{"compound": "low-density a-InGaZnO₄ model with ρ = 4.75 g·cm⁻³", "system": "Ga atom (neighbours O at 1.81, 1.85, 1.89 and 1.91 Å; nearest metal In at 2.83 Å; 3.72 Å from the defect) at an O vacancy (charge +1; the missing O was bonded to 2 In and 1 Ga; nearest metals In at 1.8 Å, Ga at 2.0 Å, Zn at 3.0 Å, In at 3.1 Å and Ga at 3.4 Å)", "method": "LAK on r2SCAN geometries", "remark": "a learned potential made the glass; this form is never the stable one in HSE06", "s-projected atomic spin population (PAW sphere) [electrons]": -0.002, "spin-up minus spin-down p occupancy of the atom's PAW sphere [electrons]": -0.003, "d contribution to the atomic spin moment inside the PAW sphere [electrons]": 0.000}